Computed values

With r²SCAN, we obtain for a neutral Te monovacancy (VTe) in lanthanum oxytelluride (La$_{2}$O$_{2}$Te) [I4/mmm] (Te-rich) an E$_{form}$ of 4.29 eV.
With r²SCAN+U, we obtain for a neutral Ca monovacancy (VCa) in Ca$_{2}$MnGaO$_{5}$ [Ima2] (Ca-rich) an E$_{form}$ of 6.69 eV.
Calculations on a neutral O monovacancy (VO) in Ba$_{8}$HfTi$_{7}$O$_{24}$ [I4mm] (site 8d at 0.25 0 0.12, O-rich) with r²SCAN yield an E$_{form}$ of 5.10 eV.
Calculations on a neutral Sr vacancy in Sr2YGaTe5 [Cmc21] (site 4a at 0 0.12 0, Sr-rich) with r²SCAN+rVV10 yield an E$_{form}$ of 5.92 eV.
With r²SCAN, we obtain for a neutral Ta vacancy in TaW3 [Immm] (Ta-rich) (remark: ends as W on Ta's site beside a vacancy of W) an E$_{form}$ of 4.42 eV.
With r²SCAN, we obtain for a neutral Cs monovacancy (VCs) in caesium difluorophosphate (CsPO$_{2}$F$_{2}$) [Pnma] (Cs-rich) an E$_{form}$ of 6.59 eV.
Calculations on a neutral Si monovacancy (VSi) in Ba$_{2}$NiSi$_{3}$ [P$\bar{6}$2m] (site 6k at 0.22 0.54 0.5, Si-rich) with r²SCAN yield an E$_{form}$ of 1.30 eV.
With r²SCAN, we obtain for a neutral Sr monovacancy (VSr) in apatite-type Sr$_{10}$(PO$_{4}$)$_{6}$S (site 2d at 1/3 2/3 0.52, Sr-rich) an E$_{form}$ of 8.18 eV.
Calculations on a neutral O monovacancy (VO) in pyrochlore yttrium ruthenate (site 48f at 0.41 0.12 0.12, O-rich) with r²SCAN yield an E$_{form}$ of 4.10 eV.
With r²SCAN+rVV10, we obtain for a neutral Hg-site vacancy (VHg) in Cu₂HgSnTe₄ [#121] (in the mercury-rich limit) an E$_{form}$ of 0.81 eV.
Calculations on a neutral Se vacancy in MgSeO3 [Pnma] (Se-rich) with r²SCAN yield an E$_{form}$ of 5.17 eV.
Calculations on a neutral Ga monovacancy (VGa) in MAX-phase Ti$_{2}$GaC (Ga-rich) with r²SCAN yield an E$_{form}$ of 2.81 eV.
With r²SCAN, we obtain for a neutral O monovacancy (VO) in Sr$_{3}$Ga$_{2}$O$_{6}$ [I4/mmm] (site 8g at 0 0.5 0.08, O-rich) an E$_{form}$ of 4.68 eV.
With r²SCAN+rVV10, we obtain for a neutral In monovacancy (VIn) in antiperovskite La$_{3}$InN [Pm$\bar{3}$m] (In-rich) an E$_{form}$ of 3.96 eV.
Calculations on a neutral Mn monovacancy (VMn) in D019 Mn$_{3}$Ge (Mn-rich) with r²SCAN yield an E$_{form}$ of 0.62 eV.
Calculations on a neutral Se monovacancy (VSe) in Sc$_{2}$AsSe [P6$_{3}$/mmc] (Se-rich) with r²SCAN yield an E$_{form}$ of 4.80 eV.
Calculations on a neutral Sn monovacancy (VSn) in orthorhombic calcium metastannate (Sn-rich) with r²SCAN yield an E$_{form}$ of 10.66 eV.
With r²SCAN, we obtain for a neutral As monovacancy (v$_\text{As}$) in V$_{2}$CAs MAX phase (As-rich) an E$_{form}$ of 1.48 eV.
Calculations on a neutral Ta vacancy in half-Heusler TaCoSn [F-43m] (Ta-rich) with r²SCAN yield an E$_{form}$ of 4.05 eV.
Calculations on a neutral Li monovacancy (VLi) in LiZn(CO$_{3}$)(OH) [Pmn2$_{1}$] (Li-rich) with r²SCAN yield an E$_{form}$ of 5.43 eV.
With r²SCAN, we obtain for a neutral Zn monovacancy (VZn) in B3 zinc monoxide (Zn-rich) an E$_{form}$ of 6.13 eV.
With r²SCAN+rVV10, we obtain for a neutral Se monovacancy (VSe) in bulk Janus 3R-molybdenum sulfoselenide (Se-rich) an E$_{form}$ of 2.73 eV.
With r²SCAN, we obtain for a neutral Au monovacancy (VAu) in ψ-Au$_{3}$In$_{2}$ (site 2d at 1/3 2/3 0.19, Au-rich) an E$_{form}$ of 0.44 eV.
Calculations on a neutral O vacancy in Ca2CuO3 [Immm] (site 2d at 0.5 0 0.5, O-rich) with r²SCAN yield an E$_{form}$ of 2.91 eV.
With r²SCAN, we obtain for a neutral Tm monovacancy (VTm) in TmNiC$_{2}$ [Amm2] (Tm-rich) an E$_{form}$ of 3.86 eV.
With r²SCAN, we obtain for a neutral O monovacancy (VO) in CuNbO$_{3}$ [P2$_{1}$/c] (site 4e at 0.05 0.06 0.81, O-rich) an E$_{form}$ of 4.42 eV.
With r²SCAN, we obtain for a neutral Si monovacancy (VSi) in Co$_{2}$FeSi [Fm$\bar{3}$m] (Si-rich) (remark: ends as Co on Si's site beside a vacancy of Co) an E$_{form}$ of 2.53 eV.
With r²SCAN, we obtain for a neutral O vacancy in In6WO12 [R-3] (site 18f at 0.02 0.22 0.39, O-rich) an E$_{form}$ of 3.95 eV.
With r²SCAN, we obtain for a neutral P vacancy in PdP2O6 [Pmna] (P-rich) an E$_{form}$ of 10.91 eV.
Calculations on a neutral Pd vacancy in MnPdGe [P-62m] (Pd-rich) with r²SCAN yield an E$_{form}$ of 1.34 eV.
Calculations on a neutral Sr vacancy in BaSrSi [Pnma] (Sr-rich) with r²SCAN yield an E$_{form}$ of 1.82 eV.
Calculations on a neutral La monovacancy (VLa) in LaCo$_{4}$B [P6/mmm] (site 1a at 0 0 0, La-rich) with r²SCAN yield an E$_{form}$ of 2.43 eV.